When the (11-20) surface of Rb2KAt3 (P-3m1) (5.2 Å film) is calculated with r2SCAN, the electron affinity (EA) is 1.69 eV.
When ThLa2CaN4 (I4/mmm, tetragonal) is calculated with HSE06, the volume per atom is 17.6 Å3/atom.
We ran PET-MAD-S 1.6 (machine-learned potential) on Mg_{i}^× in InSc2Mg (Pmmm, orthorhombic) (vs. pure elements, 32 atoms/cell) and found that its E_form is 2.89 eV.
We ran r2SCAN on the (100) TlFe2Se2 surface (I4/mmm, tetragonal) (3.6 Å slab) and found that its density of states within about 0.2 eV of the Fermi energy is 0.549 states/eV per atom, its DOS spin polarization near E_F is -68.00 % and its largest atomic spin magnetic moment is 2.940 Bohr magnetons.
When PdLiRbF6 (P312, trigonal) is calculated with LDA (remark: doubtful: it includes the strain energy of another functional's geometry), the formation energy per atom is -2.28 eV/atom.
We ran PET-OMat-S (machine-learned potential) on V_{Zr}^× in ZrBr2I2 (P-1, triclinic) (vs. pure elements, 30 atoms/cell) (remark: doubtful: it includes the strain energy of another functional's geometry) and found that its E_form is 6.88 eV.
We ran r2SCAN on Sb_{Al} (site 1 of 3) in Al6Mn (Cmcm, orthorhombic) (sublattice concentration 1/24) and found that its lattice parameter along the a axis is 7.475 Å, its cell length b is 6.468 Å, its c is 8.824 Å, its mean distance between the dopant and its 11 nearest neighbours is 2.850 Å and its relative change in volume per atom is 1.962 %.
We ran r2SCAN on Ge_{Ga} (site 4 of 5) in Al3Ga5N5P3 (P3m1, trigonal) (sublattice concentration 1/15) and found that its density of states within about 0.4 eV of the Fermi energy is 0.094 states/eV per atom.
When Tl_{In} in InCuTe2 (I-42d, tetragonal) (sublattice concentration 1/10) is calculated with PBEsol, the theoretical energy of the lowest unoccupied state relative to the highest occupied state is 0.000 eV.
When the (001) MoNb2Ge6 surface (C222, orthorhombic) (20.1 Å slab) is calculated with LDA (remark: doubtful: it includes the strain energy of another functional's geometry), the surface energy σ is 1.93 J/m2.
We ran r²SCAN+rVV10 on P_{Sb} (4-fold site) in ZnPdBaSb2 (Cmme, orthorhombic) (sublattice concentration 1/12) (remark: doubtful: it includes the strain energy of another functional's geometry) and found that its energy of substitution is 0.29 eV.
We ran HISS on the (110) Mg3BN3 surface (P4/mmm, tetragonal) (4.4 Å slab) and found that its theoretical energy gap is 2.51 eV.
When Se_{S} in MnZn2AgS4 (I-42m, tetragonal) (sublattice concentration 1/16) is calculated with r2SCAN, the density of states within about 0.4 eV of the Fermi energy is 0.268 states/eV per atom, the DOS spin polarization near E_F is 98.11 %, the total spin magnetic moment of the cell is 16 Bohr magnetons and the largest atomic spin magnetic moment is 3.942 Bohr magnetons.
We ran r2SCAN on Sc_{Ta} (site 1 of 3) in MoTa6C7 (C2/m, monoclinic) (sublattice concentration 1/18) and found that its lattice parameter along the a axis is 10.45 Å, its cell length b is 3.145 Å, its c is 9.454 Å, its mean distance between the dopant and its 6 nearest neighbours is 2.258 Å and its relative change in volume per atom is 0.273 %.
We ran PET-OMAD-S (machine-learned potential) on Al3V5 (I4/mmm, tetragonal) and found that its lowest optical-branch frequency at the BZ center (negative for an imaginary mode) is 157.2 1/cm.
When Mg4La2PdPt (Amm2) is calculated with HSE06, the theoretical energy gap is 0.00 eV.
When Ru4VGe3 (I4/mmm, tetragonal) is calculated with r2SCAN, the volume per atom is 13.5 Å3/atom.
We ran HSE06 on the (010) Na2CsF3 surface (Immm, orthorhombic) (4.6 Å slab) and found that its theoretical minimum direct band gap is 6.971 eV.
We ran PBEsol on Al4Mo2Sc (I4/mmm, tetragonal) and found that its volume per atom is 16.3 Å3/atom.
We ran WC on the (010) surface of Cu2ZnGeS2Se2 (Pmn21) (13.2 Å film) and found that its electron affinity (EA) is 4.44 eV.
When a two-dimensional (2D) nanosheet of ULi2Br6 (P-31c, trigonal) (2L) is calculated with rVV10 (remark: not the ground state), the largest atomic spin magnetic moment is 1.940 Bohr magnetons.
When Cr_{Ge} in Ni2GeO4 (Fd-3m, cubic) (sublattice concentration 1/4) is calculated with r2SCAN (remark: doubtful), the largest atomic spin magnetic moment is 1.830 Bohr magnetons.
We ran PBEsol on a neutral Sb-on-In antisite (next to 3 P and 1 Sb) in In5AlP4Sb2 (Pmm2) (24-atom cell, from the pure elements) and found that its E_form is 1.73 eV.
When Ga_{In} in SnInAu (F-43m, cubic) (sublattice concentration 1/8) is calculated with SG4 (remark: doubtful: it includes the strain energy of another functional's geometry), the energy of substitution is 0.08 eV.
We ran PET-OMat-S (machine-learned potential) on Au substituting for Al in AlSb (F-43m) (1 in 27) and found that its energy of substitution is 1.07 eV.
When Fe5Sb2As2 (Imm2, orthorhombic) is calculated with HSE06, the density of states within about 0.4 eV of the Fermi energy is 0.296 states/eV per atom, the DOS spin polarization near E_F is 5.09 % and the largest atomic spin magnetic moment is 3.082 Bohr magnetons.
We ran LAK on the (110) ordered In0.5Al0.5Bi surface (I-42d, tetragonal) (9.3 Å slab) and found that its electron affinity (EA) is 3.70 eV.
When infinite-layer CuCaO2 is calculated with TM, the density of states within about 0.4 eV of the Fermi energy is 0.177 states/eV per atom.
When I_{Se} in 1T-VSe2 (sublattice concentration 1/18) is calculated with PET-OMat-S (machine-learned potential) (remark: doubtful: it includes the strain energy of another functional's geometry), the energy of substitution is 0.06 eV.
We ran HSE06 on the (100) Al6AsSb5 surface (C2, monoclinic) (12.9 Å slab) and found that its valence band maximum below the vacuum level is 5.33 eV.
We ran LDA on the (010) Cd2SrK2O4 surface (C2/m, monoclinic) (3.7 Å slab) (remark: doubtful: it includes the strain energy of another functional's geometry) and found that its surface energy σ is 0.62 J/m2.
We ran HSE06 on Zr3Fe2Si4 (C2/m, monoclinic) and found that its theoretical energy gap is 0.00 eV.